First-principles data

| Crystal | Symmetry | Case | Method | Remark | Result |
|---|---|---|---|---|---|
| hydrogen-covered 4H-SiC(11-20) | - | neutral N atom on Si's site, in-plane supercell area 1.07 nm² | RPBE//r2SCAN+rVV10 | r2SCAN+rVV10 missed its lab check; the dopant has lost some of that site's bonds | segregation energy from the fifth atomic layer to the top atomic layer, with that site's H gone to the gas as ½ H2 (negative if favourable) -3.23 eV |
| (0001) surface of β-Si<sub>3</sub>N<sub>4</sub> bearing 6.0 NH<sub>2</sub> and 6.0 NH per square nanometer | - | band of the scissor of NH2 bonded to Hf and Si (3 modes per cell) at the reacting site before the step N-H* + N-HfCl3* → (N)2HfCl2* + HCl (earlier: HfCl4 binds at N-H and loses Cl as HCl), 1.5 nm² per periodic cell | r2SCAN+rVV10 | not checked against measurements | infrared intensity (per cell, field normal to the surface) 29 km/mol |
| Mg substituting for one Si atom at a depth of 4.6 Å in Si/Ti-terminated C54-TiSi<sub>2</sub>(131) | - | axes chosen so that a < b < c | r2SCAN+rVV10 on rescaled rev-vdW-DF2 geometries | the same calculation in rev-vdW-DF2 missed its lab check on pure metals | substitution energy (Mg taken from solid Mg, Si returned to solid Si) 1.60 eV |
| O vacancy near the interface of nitrided SiO2 on 4H-SiC(11-20) | - | 2-coordinated site (all Si) in amorphous SiO<sub>2</sub>, 2.0 Å away from interface 1 | HISS | one site in one model; the same calculation in HSE06 missed its lab check | effective correlation energy U (charge +1) -1.40 eV |
| Al(111) (clean surface) | - | C atom (bonded to 3 H and N; C-N 1.47 Å; one of 4 alike) of intact adsorbed Sn(NMe2)4, θ = 0.91 nm⁻² | r2SCAN on r2SCAN+rVV10 geometries | partly dissociated, with a bond stretched by over 18%; at best metastable, as a reacted form is lower | Bader charge of C (ground state) 0.30 e; Bader charge of C (with the core hole, counting its charge) -0.80 e; adsorbate's gain of Bader electrons with the core hole (which overstates the charge transfer) 0.51 |
| the reaction Pt(CO)* → Pt* + CO* on Si-terminated PtSi(011) (axes b < a < c) precovered with 15.8 Si per nm² | - | 1.58 nm² cell | optB88-vdW//rev-vdW-DF2 | the same calculation in rev-vdW-DF2 missed its lab check on clean surfaces' barriers; the search may have missed a lower arrangement of the layer | energy of the transition state less that on the clean surface, both relative to the gas -0.97 eV |
| porous organosilicate glass (SiCOH) with two methyl groups to three Si (modelled as Si27C18O45H54) | - | reaction Si-CH3 + HBr → Si-Br + CH4 of one molecule with one Si-CH3 bond, at one 1.84 Å bond picked as typical, with the attacked Si bonded to 3 O and 1 C, and the leaving C to 3 H and 1 Si at angles of 110°, 111° and 112° to the bond | PBE0-D3(BJ) on r2SCAN+rVV10 geometries | the glass is a bond-switching model | theoretical gap of the cell at Γ (before the molecule comes) 7.77 eV; theoretical gap of the cell at Γ (with the molecule beside it, before it reacts) 7.68 eV; theoretical gap of the cell at Γ (at the transition state) 5.30 eV; theoretical gap of the cell at Γ (in the product) 7.57 eV |
| α-cristobalite SiO2(101) with 4.9 single silanols per nm² | - | band of the Si-O stretch of OH bonded to Hf and Si (one mode per cell) at the reacting site after the step Hf-O-H* + SiCl4 → Hf-O-SiCl3* + HCl (earlier: HfCl4 binds at O-H and loses Cl as HCl, then H2O replaces the grafted group's Cl with OH, releasing HCl (three times)), 1.6 nm² cell | rev-vdW-DF2 | such values missed their lab check in r2SCAN+rVV10; the product may have lower forms | harmonic wavenumber 811 cm-1 |
| Ni (nickel) | Fm-3m, cubic | open [11-2] step on the (111) surface, obtained from the unreconstructed stepped (465) surface with single-layer steps and 12.2 Å terraces | GGA-PBEsol | such dipoles came out smaller than the few measured ones | step dipole moment per period (positive if it lowers the work function) 0.325 D |
| corundum (alumina) | - | point defect Ag<sub>i</sub>, charge 0, spin 1/2, about C3 symmetry, nucleus: O with 4 Al at 1.80 to 2.00 Å, 4.42 Å from the atom with the most spin, mean of 3 alike | r2SCAN on HSE06 geometries | this charge is never the stable one | quadrupole coupling eQVzz/h of ¹⁷O -2.25 MHz; net spin on the atom (in its Voronoi cell) 0.005 electrons |
| Si2CN4 | Aea2 | Pt on Si's site | DD-RSH-CAM | a charge may not be stable; the carriers may be the host's own | highest stable charge 2 e |
| breaking of the In-N bond in a cluster model of InN, InF<sub>2</sub>(H<sub>2</sub>O)-NHIn(OH)<sub>2</sub>(H<sub>2</sub>O), by HF with H<sub>3</sub>O⁺ participation in the aqueous phase | - | 3 extra explicit H2O, [preassociated etchant] = 1 M, via initial coordination of the entering group to the metal | ωB97M-V/SMD//B3LYP-D4 | this method missed its lab check; includes the metal's uptake of water; the metal may hold too few waters; forms with a further bridge, which can be much lower, were left out | electronic energy of the reactant complex relative to the separated reactants -211.3 kJ/mol; electronic energy of the first transition state relative to the separated reactants (In-F forms) -193.5 kJ/mol; electronic energy of the intermediate relative to the separated reactants (with the bond whole and a new group other than water on the metal) -230.0 kJ/mol; electronic energy of the second transition state relative to the separated reactants (In-N breaks and 2 H transfers) -150.0 kJ/mol; electronic energy of the product complex relative to the separated reactants -230.0 kJ/mol |